PET-OMat-S (machine-learned potential) run on NiPtCoSi3 (Pmm2, no. 25) (remark: doubtful: it relaxed to a cell whose proportions differ from the given one's by over 8%) finished: softest optical mode frequency at q = 0 (negative if unstable) = 94.48 cm-1
PET-OMat-S (machine-learned potential) run on Cd6Na3Rb3AsP5 (P31m, no. 157) finished: softest optical mode frequency at q = 0 (negative if unstable) = 37.71 cm-1
SevenNet-l3i5 (machine-learned potential) run on BiLiOSe (P4/nmm, no. 129) finished: softest optical mode frequency at q = 0 (negative if unstable) = 29.13 cm-1
DFT-PBEsol run on V6CO2 (P-31m, no. 162) finished: softest optical mode frequency at q = 0 (negative if unstable) = 166.7 cm-1
SevenNet-l3i5 (machine-learned potential) run on Mo2Cr2C3 (C2/m) finished: softest optical mode frequency at q = 0 (negative if unstable) = 102.0 cm-1
DFT-PBEsol run on H-type lanthanum disilicate, +1.5% [010] uniaxial strain, lateral dimensions fixed finished: softest optical mode frequency at q = 0 (negative if unstable) = 45.66 cm-1, average ε∞ = 3.736, direction-averaged n(0) = 1.933; vs expt.: unstrained La2Si2O7 (phase not stated): refractive index 1.762 (at 589 nm, greatest principal value)
PET-OMat-S (machine-learned potential) run on AlPtCuRu (F-43m, no. 216) finished: softest optical mode frequency at q = 0 (negative if unstable) = 111.8 cm-1
DFT-PBEsol run on Hf2Mn2CSi2 (I4/mmm, no. 139) finished: softest optical mode frequency at q = 0 (negative if unstable) = 99.26 cm-1
EAM (force field) run on Au8Mg (I4/mmm, no. 139) finished: softest optical mode frequency at q = 0 (negative if unstable) = 54.55 cm-1
DFT-PBEsol run on RhIrMoTa (Pmmm, no. 47) finished: softest optical mode frequency at q = 0 (negative if unstable) = 117.9 cm-1
MACE-MPA-0 (machine-learned potential) run on Al3In3P5Sb (P3m1, no. 156) finished: softest optical mode frequency at q = 0 (negative if unstable) = 31.90 cm-1
PET-OMat-S (machine-learned potential) run on Ag5Ni2RuTi2 (P4/mmm, no. 123) finished: softest optical mode frequency at q = 0 (negative if unstable) = 44.20 cm-1
MACE-MPA-0 (machine-learned potential) run on AgIr2LiO6 (R3, no. 146) finished: softest optical mode frequency at q = 0 (negative if unstable) = 72.93 cm-1
GFN1-xTB (tight binding) run on Al2GaP3 (P3m1, no. 156) finished: softest optical mode frequency at q = 0 (negative if unstable) = 73.55 cm-1
PET-OMAD-S (machine-learned potential) run on Al2Mo2C (P63/mmc, no. 194) finished: softest optical mode frequency at q = 0 (negative if unstable) = -87.49 cm-1
MACE-MPA-0 (machine-learned potential) run on In3BNAs3 (R3m, no. 160) finished: softest optical mode frequency at q = 0 (negative if unstable) = -333.3 cm-1
PET-MAD-S 1.6 (machine-learned potential) run on MgRb2GeS4 (I-42m, no. 121) finished: softest optical mode frequency at q = 0 (negative if unstable) = 55.42 cm-1
MACE-MPA-0 (machine-learned potential) run on In2Ag2Au7 (C2/m, no. 12) finished: softest optical mode frequency at q = 0 (negative if unstable) = 21.93 cm-1
rigid-ion Morse (force field) run on SnZrBa2O6 (P4/mmm, no. 123) finished: softest optical mode frequency at q = 0 (negative if unstable) = 96.56 cm-1
MACE-MPA-0 (machine-learned potential) run on Ni2Mo (P6/mmm, no. 191) finished: softest optical mode frequency at q = 0 (negative if unstable) = 109.9 cm-1
SevenNet-l3i5 (machine-learned potential) run on CoW4Nb5 (P4/mmm, no. 123) (remark: not the ground state) finished: softest optical mode frequency at q = 0 (negative if unstable) = 41.08 cm-1
DFT-PBEsol run on UFe2Si2 (I4/mmm), +0.75% biaxial strain in the (001) plane finished: softest optical mode frequency at q = 0 (negative if unstable) = 96.59 cm-1
PET-OMat-S (machine-learned potential) run on Ni4Ir3 (C2/m, no. 12) finished: softest optical mode frequency at q = 0 (negative if unstable) = 113.1 cm-1
PET-OMat-S (machine-learned potential) run on RuVLiSi (F-43m, no. 216) finished: softest optical mode frequency at q = 0 (negative if unstable) = 248.8 cm-1